First-principles data

According to PBEsol on r²SCAN+rVV10 geometries, Hf-doped SrZrO3 perovskite (4 Hf replacing Zr per 8 f.u.) (single quasirandom supercell, fully relaxed at zero pressure, P-1 phase, pseudocubic lattice parameters a ≤ b ≤ c) (remark: this method missed its lab check) has an electronic dielectric constant along a of 4.53, a bb component of the electronic dielectric tensor of 4.56 and a high-frequency dielectric constant along c of 4.56. At the HSE06 (partly with r²SCAN force constants) + T-matrix and Boltzmann transport level, Zn_In in cubic In2O3 (C2 In site, charge state +3, 2 unpaired electrons, phonon scattering by free carriers neglected, 1e20 cm⁻³ defects) (remark: the same calculation in r2SCAN missed its lab check on dopants that give free carriers; the defect's scattering is probably a little low; leaves out scattering by the defect's spin or reorientation; rough, as an atom is too loosely held to be harmonic) shows a phonon thermal conductivity at 300 K with mean free paths limited to 20 nm by boundary scattering of 3.09 W/mK, a phonon thermal conductivity at 300 K with mean free paths limited to 100 nm by boundary scattering of 4.44 W/mK and a phonon thermal conductivity at 300 K with mean free paths limited to 1000 nm by boundary scattering of 6.70 W/mK. At the PBE0-D3(BJ)//ωB97X-D3(BJ) level, the gas-phase ion-pair formation e⁻ + La(NH2)(NMe2)2 → La(NH2)(NMe2)⁺ + NMe2⁻ + e⁻ (remark: not checked against measurements) shows a thermodynamic threshold energy at 0 K of 7.64 eV. At the HSE level, the N_O-Sr_Hf complex in polar orthorhombic HfO2 (space group #29) (most stable configuration of each charge state) (remark: the supercell may bias an open shell's anisotropy; not checked against measurements) shows a strain derivative of the formation energy in charge state 0 under tensile biaxial strain in the (001) plane of -239 meV/% and a formation energy change per unit tensile strain under [100] uniaxial stress, defect charge 0 of -96 meV/%. According to r²SCAN, an In atom (bonded to 5 O; to 4 O without the defect; 3.90 Å from the defect) at an O vacancy (charge 0; the missing O was bonded to 2 Ga and 1 Zn; nearest metals Ga at 0.9 Å, Ga at 2.0 Å, Zn at 2.2 Å, Zn at 2.9 Å and Ga at 3.2 Å) in non-crystalline In–Ga–Zn oxide with [In]:[Ga]:[Zn] = 2:3:1 (remark: not checked against measurements; a learned potential made the glass; includes a lasting rearrangement of the glass; with the core hole its sign may differ) has an initial-state In 1s core-level binding energy shift relative to the In average in the defect-free film of -0.04 eV and an In 1s binding energy shift in the initial-state approximation, relative to the same atom without the defect of -0.40 eV. According to r²SCAN, a Ga atom (bonded to 4 O; 3.09 Å from the defect) at interstitial H (charge +1; as a hydroxyl; nearest metals Zn at 2.3 Å, Ga at 2.4 Å, Ga at 2.9 Å, Zn at 3.0 Å and Ga at 3.1 Å) in amorphous oxide of Ga and Zn in the atomic ratio 2:1 (remark: not checked against measurements; a learned potential made the glass; includes a lasting rearrangement of the glass; without the cell's charged background, about 0.2 eV higher per unit of positive charge; with the core hole its sign may differ) has an initial-state Ga 1s core-level binding energy shift relative to the Ga average in the defect-free film of 0.54 eV and a Ga 1s binding energy shift in the initial-state approximation, relative to the same atom without the defect of 0.05 eV. At the DD-r²SCAN level, Hf on Si's site next to interstitial F in α-quartz SiO2 (space group P3221) (net spin 0 μB at charge +1 and 1 μB at charge 0, in a metastable form at charge 0) (remark: it has rearranged away from the named sites; the same atoms are lower as another defect; a lower electronic state was found; one vibration describes it poorly; such values missed their lab check) shows a S (q = +1, from the q = 0 geometry) of 130, an effective phonon energy ħΩ in charge state +1, along the +1/0 configuration coordinate of 25 meV, a S (q = 0, from the q = +1 geometry) of 270 and an effective phonon energy ħΩ in charge state 0, along the +1/0 configuration coordinate of 28 meV. According to r²SCAN, an O atom (bonded to 1 In and 3 Zn; 3.14 Å from the defect) at an O vacancy (charge 0; the missing O was bonded to 3 Zn; nearest metals Zn at 1.5 Å, Zn at 1.7 Å, Zn at 1.7 Å, Zn at 2.9 Å and Zn at 3.2 Å) in amorphous oxide of In and Zn in the atomic ratio 1:2 (remark: such values missed their lab check; a learned potential made the glass) has an electric quadrupole coupling constant C_Q of the O-17 nucleus of 1.05 MHz and a quadrupole asymmetry parameter η of 0.65. At the r²SCAN+rVV10 on rev-vdW-DF2 geometries level, an ordered monolayer of the thiol C12H23F3S (R-SH → RS* + ½ H2, R = 12,12,12-trifluorododecyl) on clean Ni(111) single-crystal surface (grafting density 4.81 molecules/nm², 1 per simulation cell) (remark: not checked against measurements) shows an energy of reaction per attached molecule starting from the unfunctionalised substrate and the gas (negative if downhill) of -2.81 eV and a bare-substrate work function of 5.00 eV. According to optB88-vdW//rev-vdW-DF2, the reaction Ru(Me-amd)2(CO)2* → Ru(Me-amd)2(CO)* + CO* on Al/Ru-terminated RuAl(110) (Me-amd: N,N'-dimethylacetamidinate) (remark: this method puts whole depositions too far uphill) has an energy of reaction with all species adsorbed separately of -0.69 eV. According to HISS, an N dangling bond (backed by two Al and one Ga) near the interface of SiO2 on the polar faces of Al0.25Ga0.75N (0.8 Å into the Al0.25Ga0.75N from interface 2, the N face, (000-1), of Al0.25Ga0.75N against SiO2, total charge 0, reaction: N-H + H′2 → N-H′ + HH′) (remark: one path at one site in one model; not checked against measurements) has a ΔE_IS relative to a lone neutral passivated DB and H2 gas of 0.57 eV, a TS energy vs. isolated neutral passivated site + H2(g) of 2.32 eV and an energy of the reaction end point, taking the isolated charge-neutral passivated site plus H2(g) as zero of 0.57 eV. At the HISS level, vacant O site near the boundary between non-crystalline Al2O3 and non-crystalline SiO2 (2.6 Å into the amorphous Al2O3 from interface 1, total charge 0, reaction: the O vacancy + H2 → 2 H on its cations) (remark: one path at one site in one model; not checked against measurements) shows an initial-state energy on the reaction path, measured from the bare neutral site and isolated H2 of 1.01 eV, a transition-state energy relative to the isolated neutral site and gas-phase H2 of 1.42 eV and a final-state energy relative to the isolated neutral site and gas-phase H2 of -1.21 eV. According to ωB97M-V//ωB97X-D3(BJ), the gas-phase dissociation AlMe2(SMe)⁺ → AlMe2 + SMe⁺ (rearranged) (remark: not checked against measurements) has a ΔE_diss(0 K) of 3.30 eV. At the r²SCAN+rVV10 level, monoclinic (P21/c) ZrO2 with Y on 12.5% of the cation sites and compensating vacancies on 3.12% of the O sites (clamped to the polar phase's (111) plane at +2% biaxial strain, in its own lowest orientation, one quasi-random Zr28Y4O62 cell) shows a mean Bader charge on Y atoms of 2.25 e. At the ωB97M-V/SMD//B3LYP-D4 level, HF-mediated In–As bond scission in the InAs model cluster InCl2(H2O)-AsH2 in water (extra explicit H2O: 3, etchant: 1 mol/L, path: alternative to lowest found, mechanism: metal binds incoming group first) (remark: this method missed its lab check; the vibrations don't confirm a saddle; the metal has fewer neighbors than in many solids, so may react far more easily than its film; the metal may hold too few waters; ωB97M-V's barriers on metals are below measured ones) shows a ΔG‡ at 25 °C (maximum rise in G from the reactants or any prior minimum) of 78.6 kJ mol⁻¹. According to RPBE, H lattice diffusion in face-centred cubic Au (remark: the same calculation in r2SCAN missed its lab check) has a substitutional H energy relative to the most stable H site there of 0.02 eV and an energy difference between interstitial H and the most stable state of H there of 0.00 eV. According to DD-PBE0 on HSE06 geometries, the Al_Si-Si_Hf complex in HfSiO4 (space group #141) (charge -2, spin 1/2, about C1 symmetry, nucleus: Hf with 8 O at 2.07 to 2.25 Å, 3.15 Å from the atom with the most spin) (remark: the isotropic part lacks core polarization) has a ¹⁷⁷Hf isotropic hyperfine parameter a_iso of 4.78 MHz and a ¹⁷⁷Hf anisotropic hyperfine parameter b (A∥ = a + 2b) of 0.29 MHz. According to harmonic transition-state theory on optB88-vdW//rev-vdW-DF2, the reaction Me-amd* → CH3NC(CH3)NCH2* + H* on Al-terminated Ni2Al3(10-11) (Me-amd: N,N'-dimethylacetamidinate) (remark: the same calculation in rev-vdW-DF2 missed its lab check on barriers) has a lg(k_fwd/s⁻¹) at 200 °C of 0.9, a lg(k_fwd/s⁻¹) at 300 °C of 2.7, a lg(k_fwd/s⁻¹) at 400 °C of 4.0 and a log10 of the reverse reaction rate per site in s⁻¹ at unit coverages and 300 °C of -0.4. According to PBEsol (partly with r²SCAN force constants) + T-matrix, I_Si in Si-I (+2 charge state with 1 unpaired e⁻) (remark: not checked against measurements; leaves out scattering by the defect's spin or reorientation; from a small supercell, whose images affect the defect strongly) has a first (lowest) phonon-scattering resonance frequency, from phase shifts, whether sharp or broad of 2.0 THz. At the harmonic transition-state theory on rev-vdW-DF2 level, cleavage of the ring–SiH2 bond in cyclo[C(CH3)(SiH2)CHCHCHCH]*, giving (MeCp)* and SiH2*, on the (021) face of ZrSi2 terminated by Si (axes c < a < b) (remark: this method missed its lab check on barriers) shows a lg(k_fwd/s⁻¹) at 200 °C of 6.1, a lg(k_fwd/s⁻¹) at 300 °C of 7.4, a lg(k_fwd/s⁻¹) at 400 °C of 8.4 and a log10 of the reverse reaction rate per site in s⁻¹ at unit coverages and 300 °C of 2.7. According to rev-vdW-DF2, CCO adsorbed on Mo(321) already carrying 18.9 O adatoms per square nanometre (in-plane cell area 1.11 nm²) (remark: this method missed its lab check on clean surfaces; the surface itself rearranges; the layer rearranges into a lower form than its reference; an adsorbed state may be short-lived; may include a further rebuilding of the surface) has an energy of formation from CH4(g), H2O(g) and H2(g) of 4.84 eV and a change in adsorption energy relative to the clean surface (positive = weaker binding) of 3.36 eV. At the HSE level, P_i in ordered Mg0.25Zn0.75Se (space group #215) (ordered phase of the alloy) (remark: a lower state may be missing; a charge may not be stable; this method missed its lab check on levels) shows a 0–0 transition energy for hole capture starting from charge state 0 of 1.61 eV and a Franck–Condon relaxation energy on hole trapping by the 0 charge state of 1.37 eV. According to binary-encounter-Bethe (BEB) theory on G0W0 levels//ωB97X-D3(BJ), gaseous GeCl3(NCO) (name: trichloro(isocyanato)germane) (remark: not checked against measurements) has an electron energy E_max at peak ionization cross section of 76 eV. According to GGA-PBEsol, the band of the O-H stretch of hydrogen-bonded OH bonded to two Al (2 modes per cell) at the reacting site before the step O-H* + (O)2HfCl2* → (O)3HfCl* + HCl (earlier: HfCl4 binds at O-H and loses Cl as HCl, then the grafted group loses Cl as HCl to another O-H) on hydroxylated α-Al2O3(0001) surface with 15.3 bridging OH groups per nm² (in-plane cell area of 1.4 nm²) (remark: such values missed their lab check in r2SCAN+rVV10) has a mean harmonic wavenumber weighted by IR intensity of 3416 cm-1. According to ωB97M-V/C-PCM//B3LYP-D4, the aqueous cleavage of the Al-Sb bond of AlCl2(H2O)-SbH2 (a cluster model of AlSb) by acid hydrolysis with H3O⁺ (3 further explicit waters, etchant at 1 mol/L, hydrolysis) (remark: this method missed its lab check; the change with temperature is unreliable; the metal has fewer neighbors than in many solids, so may react far more easily than its film; the metal may hold too few waters; ωB97M-V's barriers on metals are below measured ones) has a lg(k/s⁻¹) per bond from Eyring theory at 80 °C and c(etchant) = 1 mol/L of 6.5 and a lg(k/s⁻¹) per bond from Eyring theory at 160 °C and c(etchant) = 1 mol/L of 5.8. According to rev-vdW-DF2, CH3CCH2 adsorbed on Hf/N-terminated HfN(100) has an adsorbate net charge from Bader charge analysis of -0.72 e, a Δφ on adsorption at 1.03 nm² per adsorbate of 0.14 eV and an upper end of the adsorbate's harmonic vibrational spectrum of 3006 cm-1. According to r²SCAN, Mo_Ru substitutional defect at the coincidence-site interface of RuAl(110) and Ta-terminated WC-structured TaN(0001) (one solute atom per 1.51 nm², with TaN strained 1.6% and -0.5% to fit a 6:10 surface-cell match at 24.7° rotation) (remark: not checked against measurements; an idealized interface, with no sites tried inside the TaN; its electronic state is unsure; the host has moments that may be an artifact; the conductor would break within itself first) has a free-surface segregation energy E_seg^FS (solute on the TaN fracture surface, referenced to a substitutional site in bulk RuAl, negative if bound) of 0.30 eV. According to HSE06 on r²SCAN geometries, an In atom (with a share of the trapped electrons; neighbours O at 2.17, 2.17, 2.24, 2.27 and 2.33 Å; H at 2.38 Å; nearest metal In at 3.09 Å; 1.96 Å from the defect) at an O vacancy holding one H (charge -1; as H on metal; the missing O was bonded to 2 In and 2 Ga; nearest metals In at 1.6 Å, In at 2.0 Å, Ga at 2.2 Å, Ga at 3.0 Å and Ga at 3.3 Å) in amorphous oxide of In and Ga in the atomic ratio 2:1 (remark: such values missed their lab check, which had only other elements; a learned potential made the glass; it may ionize in a larger cell; metals trap two of the electrons, and in HSE06 such forms are almost never as stable as charge +1; includes a lasting rearrangement of the glass) has a nuclear quadrupole interaction constant C_Q(¹¹⁵In) of 176 MHz and a quadrupole asymmetry parameter η of 0.70. At the r²SCAN level, an In atom (bonded to 6 O; 3.67 Å from the defect) at interstitial H (charge -1; as a hydroxyl; nearest metals In at 2.6 Å, In at 2.6 Å, In at 2.8 Å, In at 2.9 Å and Zn at 2.9 Å) in amorphous In-Ga-Zn oxide (In:Ga:Zn = 10:1:1) (remark: such values missed their lab check, which had only other elements; a learned potential made the glass; metals trap two of the electrons, and in HSE06 such forms are almost never as stable as charge +1; includes a lasting rearrangement of the glass; the sign means little, as η is near 1) shows a nuclear quadrupole interaction constant C_Q(¹¹⁵In) of -115 MHz and a quadrupole asymmetry parameter η of 0.96. At the r²SCAN level, vacancy-mediated cobalt diffusion in IrAl (space group #221) (substituting for Ir, as a complex with a vacant Ir site) (remark: not checked against measurements; the ideal crystal is unstable in this method; may not be converged with the cell's size) shows an impurity–vacancy binding energy (positive if attractive) of -0.24 eV. At the harmonic transition-state theory on optB88-vdW//rev-vdW-DF2 level, the dissociation of adsorbed Ru(CO)5 to adsorbed Ru(CO)4 and CO on the Ru(0001) surface with NH preadsorbed at a coverage of 7.5 nm⁻² (in-plane cell area 1.59 nm²) (remark: the same calculation in rev-vdW-DF2 missed its lab check on clean surfaces' barriers; a ligand is bound by another atom than usual; an adsorbed state may be short-lived; it may split as it lands; the layer has a lower arrangement that the search missed; may be too fast, as any rise to the separated fragments isn't counted) shows a lg(k_fwd/s⁻¹) at 200 °C of 12.4, a lg(k_fwd/s⁻¹) at 300 °C of 12.5 and a lg(k_fwd/s⁻¹) at 400 °C of 12.6. At the r²SCAN on HSE06 geometries level, the Sc_Si-F_i complex in 4H-SiC (4H polytype, charge -1, spin 1/2, on the quasi-cubic site of Si, about C1 symmetry, nucleus: Si with 1 F at 1.88 Å and 4 C at 1.89 to 1.97 Å, 1.92 Å from the atom with the most spin) (remark: this charge is never the stable one; the isotropic part lacks core polarization) shows a ²⁹Si a_iso of 26.3 MHz and an axial component b of the ²⁹Si hyperfine tensor (A∥ = a + 2b) of -0.76 MHz.